Computed values

Calculations on a neutral Cu vacancy defect (Vac_{Cu}) in PtCu6 [R-3] (supercell size: 28 atoms) with HSE12s yield a density of states within about 0.4 eV of the Fermi energy of 0.221 states/eV per atom.
With r²SCAN+SOC, we obtain for a neutral Sn vacancy defect (Vac_{Sn}) (next to 3 Sc, 6 Sn and 3 Zr) in Sc3ZrSn2N2 [P3m1] (supercell size: 32 atoms) a density of states within about 0.4 eV of the Fermi energy of 0.435 states/eV per atom.
With rVV10, we obtain for a neutral Se vacancy defect (Vac_{Se}) (site 1 of 3) in ordered MoSe1.5Te0.5 [Pm] (supercell size: 24 atoms) a density of states within about 0.4 eV of the Fermi energy of 0.432 states/eV per atom.
Calculations on a neutral Zr vacancy (8-fold site) in Zr3RuFe2 [P4/mmm] (24-atom cell) with HSE yield a density of states within about 0.4 eV of the Fermi energy of 0.401 states/eV per atom, a spin polarisation of the electronic states near the Fermi level of 10.44 %, a total spin magnetic moment of the cell of 12.98 Bohr magnetons and a largest atomic spin magnetic moment of 2.532 Bohr magnetons.
With rMS-RPBEl, we obtain for a neutral Zr vacancy defect (Vac_{Zr}) in ZrAsS [C2/m] (supercell size: 30 atoms) a density of states within about 0.4 eV of the Fermi energy of 0.273 states/eV per atom.
With HSE12s, we obtain for a neutral Ga vacancy (site 2 of 3) in Ca5Ga3 [Fmmm] (32-atom cell) (remark: doubtful: the average over energy may be far from the value at the Fermi level itself, and can even change the other way) a density of states within about 0.4 eV of the Fermi energy of 0.615 states/eV per atom.
Calculations on Mo2GaC MAX phase [P63/mmc] with GGA-PBEsol yield a density of states within about 0.4 eV of the Fermi energy of 0.581 states/eV per atom.
With HSEsol, we obtain for a substitutional Nb impurity at the vanadium site (Nb_{V}) in Zr2V3Cr [R-3m] (1/12 substitution) a density of states within about 0.4 eV of the Fermi energy of 0.784 states/eV per atom.